| Crystal | Space group | Theory | Remark | Result |
|---|---|---|---|---|
| HoNiBi | F-43m | r2SCAN meta-GGA | - | average QTAIM atomic volume of Ho 16.9 Å^3; average QTAIM atomic volume of Ni 17.4 Å^3; average QTAIM atomic volume of Bi 31.5 Å^3 |
| tetragonal VAgLi2Se4 | I-4, #82 | r2SCAN + SOC | - | spin-orbit-induced spin splitting in the valence band 18 meV; valence-band spin-splitting constant 0.29 eV Å; conduction-band spin splitting Δ_c 0.00 meV |
| Mg3Ag4Ga2 | C2/m | r2SCAN meta-GGA | - | real part of the relative permittivity at 633 nm -16; ε_2 at 633 nm 21 |
| orthorhombic SrCd2Br6·8H2O | P21212, #18 | HSE06 hybrid DFT | - | calculated bandgap 4.3 eV |
| trigonal ordered Ba0.5Ca0.5PtZn | P-3m1, #164 | r2SCAN meta-GGA | metallic, and in good metals electrons carry most of the heat | ratio of bulk modulus to shear modulus 2.73; longitudinal sound velocity 3.40 km/s; speed of sound (transverse waves) 1.69 km/s; mean sound velocity v_m 1.89 km/s; Debye characteristic temperature 198 K; glass limit of κ_lat 0.46 W m⁻¹ K⁻¹ |
| Mg3Zn4Ga4 | Immm | r2SCAN meta-GGA | - | V/N 17 Å³ per atom |
| cubic Ga12CoY4 | Im-3m, #229 | r2SCAN meta-GGA | - | imaginary part of the dielectric constant due to interband transitions at 3 eV 20; imaginary part of the dielectric constant due to interband transitions at 5 eV 7.4 |
| cubic SnHfSr2O6 | Fm-3m, #225 | r2SCAN meta-GGA | - | electron effective mass for density of states calculations 0.36 m_0; conduction-band effective DOS at 300 K 5.5e+18 cm⁻³; energy separation between the two lowest conduction bands 0.80 eV; effective mass of a hole (m*_h) 2.0 m_0; m_dh* 5.7 m_0; N_V (300 K) 3.4e+20 cm⁻³ |
| hexagonal Al3Zr2C4 | P63/mmc, #194 | r2SCAN meta-GGA | - | lightness in the CIE L*a*b* color space 65; CIE a* -6; CIELAB yellow-blue coordinate b* 5; C* value in CIELAB color space 8 |
| monoclinic Cu4Pd7Cr | C2/m, #12 | r2SCAN meta-GGA | - | mean atoms-in-molecules (AIM) charge on Cr 1.01 e; mean atoms-in-molecules (AIM) charge on Pd -0.27 e; mean atoms-in-molecules (AIM) charge on Cu 0.23 e |
| C7H6AgN5 | P21/c | r2SCAN+rVV10 | - | modulus of hydrostatic compression 19.2 GPa |
| rhombohedral CrTa3P6O24 | R3, #146 | r2SCAN+U | - | Cr 3d electron count per atom (filled states) 4.0; centroid of the occupied Cr 3d PDOS (E_VBM = 0) -1.96 eV; Ta 5d electron count per atom (filled states) 2.3; centroid of the occupied Ta 5d PDOS (E_VBM = 0) -5.55 eV; P 3p electron count per atom (filled states) 1.0; centroid of the occupied P 3p PDOS (E_VBM = 0) -6.02 eV |
| trigonal Cd2Cu2Sr3As4 | P-3m1, #164 | r2SCAN meta-GGA | - | mean atoms-in-molecules (AIM) charge on Sr 1.43 e; mean atoms-in-molecules (AIM) charge on Cu -0.11 e; mean atoms-in-molecules (AIM) charge on Cd 0.49 e; mean atoms-in-molecules (AIM) charge on As -1.27 e |
| orthorhombic TlSbO4 | Cmmm, #65 | r2SCAN shifted to the HSE06 gap | - | calculated offset of the absorption onset above the band gap 0.81 eV; direct absorption edge (α = 10 μm⁻¹) 2.99 eV; linear absorption coefficient (direct transitions, 589 nm) 1.9 per μm; ideal solar cell efficiency η (thickness L = 0.5 μm, direct absorption) 17.7 % |
| orthorhombic AuPtSr | Imma, #74 | r2SCAN meta-GGA | - | Fermi-level density of states g(E_F) in the presence of SOC 0.22 per eV per atom |
| Sc2NiIrIn4 | Amm2 | r2SCAN meta-GGA | - | average interband ε₂ between 800 and 2500 nm 33 |